Calculations on F_O (next to 1 Ta) in Ta2VO6 (C2/m) (sublattice concentration 1/24) with PBEsol+DMFT yield a largest local d moment surviving at long times in the paramagnet of 2.968 Bohr magnetons and a maximum instantaneous local moment of a d shell of 3.036 Bohr magnetons.

Calculations on the CrIr4 (001) surface (I4/m) (film thickness 7.5 Å) with PBEsol+DMFT yield a largest local d moment surviving at long times in the paramagnet of 3.803 Bohr magnetons and a maximum instantaneous local moment of a d shell of 3.998 Bohr magnetons.

Calculations on the Ta2Mn3Si (10-10) surface (P63/mmc) (film thickness 4.2 Å) with PBEsol+DMFT yield a largest local d moment surviving at long times in the paramagnet of 2.848 Bohr magnetons and a maximum instantaneous local moment of a d shell of 3.177 Bohr magnetons.

Calculations on Ga_Zn in La2ZnCrO6 (R-3) (sublattice concentration 1/4) with PBEsol+DMFT yield a largest local d moment surviving at long times in the paramagnet of 2.884 Bohr magnetons and a maximum instantaneous local moment of a d shell of 3.065 Bohr magnetons.